First-principles data

Task: estimate the transition-state theory on optB88-vdW//r²SCAN+rVV10 result for the reaction O-[C6H15Si]* + HfCp(NMe2)3 → O-Hf(C5H5)(NMe2)2* + [C6H15Si]NMe2 (HfCp(NMe2)3 = (cyclopentadienyl)tris(dimethylamido)hafnium) at a full inhibitor layer of butyl(dimethylamino)dimethylsilane (bound by SiMe2(nBu)(NMe2) + H* → SiC6H15* + C2H7N; 2.1 per nm²), less one molecule per cell, on a-SiO2 slab with 4.1 surface OH per nm² (1.45 nm² cell, gas at 10 Pa) (remark: not checked against measurements; from a constrained structure, not a true saddle; one patch of a glass that a learned potential made; the slab has a lower form; with estimated vibrations).
Answer: log10[k(250 °C)/s⁻¹] for the adsorbed precursor state reacting -6.6

Task: estimate the transition-state theory on optB88-vdW//r²SCAN+rVV10 result for the reaction Ru(tmm)(CO)3 → Ru(tmm)(CO)3* (between the inhibitors; Ru(tmm)(CO)3 = tricarbonyl(trimethylenemethane)ruthenium) at a full inhibitor layer of 1,2,4-triazole (bound by triazole → C2H3N3*; 3.8 per nm²), less one molecule per cell, on Ru(0001) (clean surface) (1.57 nm² cell, gas at 10 Pa) (remark: not checked against measurements; from a constrained structure, not a true saddle; the inhibitors move aside, over an unknown barrier; the top may be a constrained point on the way into the layer; with estimated vibrations).
Answer: log10[k(250 °C)/s⁻¹] for the adsorbed precursor state reacting 8.7

Task: estimate the transition-state theory on HSE06-D3(BJ)//r²SCAN+rVV10 result for the reaction C5H13O2Si* + H2O → C5H14O3Si + H* at a full inhibitor layer of trimethoxy(propyl)silane (bound by Si(nPr)(OMe)3 + H* → SiC5H13O2* + CH4O; 2.5 per nm²) on a-HfO2 slab with 6.7 surface OH per nm² (1.19 nm² cell, gas at 10 Pa) (remark: r2SCAN+rVV10 missed its lab check on layers' densities and losses; a higher saddle may lie on the way; one patch of a glass that a learned potential made; with estimated vibrations).
Answer: log10[k(250 °C)/s⁻¹] for the adsorbed precursor state reacting -1.3

Q: What does transition-state theory on HSE06-D3(BJ)//r²SCAN+rVV10 give for the reaction Mo(MeCp)(CO)2(NO) → Mo(MeCp)(CO)(NO)* + CO (Mo(MeCp)(CO)2(NO) = dicarbonyl(methylcyclopentadienyl)(nitrosyl)molybdenum) on beta-Si3N4 (0001) with 6.0 OH and 6.0 NH groups per nm² (1.50 nm² cell, gas at 10 Pa) (remark: r2SCAN+rVV10 missed its lab check on sticking probabilities; a lower path may exist; the slab has a lower form; with estimated vibrations)?
A: The log10[k(250 °C)/s⁻¹] for the adsorbed precursor state reacting is -2.0.

Task: estimate the transition-state theory on optB88-vdW//r²SCAN+rVV10 result for the reaction Mo(NtBu)2(NMe2)2 → Mo(NtBu)2(NMe2)* + NMe2* (Mo(NtBu)2(NMe2)2 = bis(tert-butylimido)bis(dimethylamido)molybdenum) at a full inhibitor layer of aniline (bound by aniline → C6H6N* + ½ H2; 4.5 per nm²), less one molecule per cell, on bare TiN(100) (1.78 nm² cell, gas at 10 Pa) (remark: not checked against measurements; a higher saddle may lie on the way; from a constrained structure, not a true saddle; the inhibitors move aside, over an unknown barrier; with estimated vibrations).
Answer: log10[k(250 °C)/s⁻¹] for the adsorbed precursor state reacting -21.3

Task: estimate the transition-state theory on ωB97M-V//r²SCAN+rVV10 result for the reaction N-H* + SiHCl3 → N-SiHCl2* + HCl on amorphous Si2N2O with 1.7 NH2, 3.4 OH and 3.4 NH per nm² (1.18 nm² cell, gas at 10 Pa) (remark: r2SCAN+rVV10 missed its lab check on sticking probabilities; includes a surface proton's move; its edge-sharing tetrahedra may be unusually reactive; one patch of a glass that a learned potential made; the slab has a lower form; with estimated vibrations).
Answer: log10[k(250 °C)/s⁻¹] for the adsorbed precursor state reacting 9.3

Q: What does transition-state theory on rev-vdW-DF2//r²SCAN+rVV10 give for the reaction Hf(NEtMe)4 → Hf(NEtMe)3* + NEtMe* (Hf(NEtMe)4 = tetrakis(ethylmethylamido)hafnium) at a full inhibitor layer of 3-hexyne (bound by hexyne → C6H9* + ½ H2; 3.4 per nm²) on W(110) (clean surface) (1.48 nm² cell, gas at 10 Pa) (remark: not checked against measurements; from a constrained structure, not a true saddle; with estimated vibrations)?
A: The log10[k(250 °C)/s⁻¹] for the adsorbed precursor state reacting is -45.2.

Task: estimate the transition-state theory on optB88-vdW//r²SCAN+rVV10 result for the reaction [C6H5N]H* + Hf(NMe2)4 → [C6H5N]Hf(NMe2)3* + HNMe2 (Hf(NMe2)4 = tetrakis(dimethylamido)hafnium) at a full inhibitor layer of aniline (bound by aniline + OH* → C6H6N* + H2O; 2.7 per nm²) on amorphous TiO2 with 4.1 OH per nm² (1.46 nm² cell, gas at 10 Pa) (remark: not checked against measurements; one patch of a glass that a learned potential made; with estimated vibrations).
Answer: log10[k(250 °C)/s⁻¹] for the adsorbed precursor state reacting -3.6

Task: estimate the transition-state theory on HSE06-D3(BJ)//r²SCAN+rVV10 result for the reaction O-[C4H12NSi]* + MoCp2H2 → O-MoH(C5H5)2* + [C4H12NSi]H (MoCp2H2 = bis(cyclopentadienyl)dihydridomolybdenum) at a full inhibitor layer of bis(dimethylamino)dimethylsilane (bound by SiMe2(NMe2)2 + H* → SiC4H12N* + C2H7N; 1.8 per nm²), less one molecule per cell, on a-Al2O3 slab with 7.2 surface OH per nm² (1.11 nm² cell, gas at 10 Pa) (remark: not checked against measurements; from a constrained structure, not a true saddle; one patch of a glass that a learned potential made; the slab has a lower form; with estimated vibrations).
Answer: log10[k(250 °C)/s⁻¹] for the adsorbed precursor state reacting -20.8

Task: estimate the transition-state theory on optB88-vdW//r²SCAN+rVV10 result for the reaction MoO2Cl* + H2 → MoHOCl(OH)* on amorphous Ta2O5 with 4.7 OH per nm², carrying the product of O-H* + MoO2Cl2 → O-MoO2Cl* + HCl (1.27 nm² cell, gas at 10 Pa) (remark: not checked against measurements; one patch of a glass that a learned potential made; the adsorbed and transition states count from slightly different forms of the surface; the precursor's own reaction is doubtful; the reference surface relaxed to a lower form; the slab has a lower form; with estimated vibrations).
Answer: log10[k(250 °C)/s⁻¹] for the adsorbed precursor state reacting -4.7

Q: What does transition-state theory on optB88-vdW//r²SCAN+rVV10 give for the reaction O-H* + Hf(MeCp)2Me(OMe) → O-Hf(MeCp)2(OMe)* + CH4 (Hf(MeCp)2Me(OMe) = methoxo(methyl)bis(methylcyclopentadienyl)hafnium) on amorphous WO3 with 4.1 OH/nm² (model of the native oxide on W) (1.46 nm² cell, gas at 10 Pa) (remark: r2SCAN+rVV10 missed its lab check on sticking probabilities; an approximate top, which may be no true saddle; one patch of a glass that a learned potential made)?
A: The log10[k(250 °C)/s⁻¹] for the adsorbed precursor state reacting is 10.7.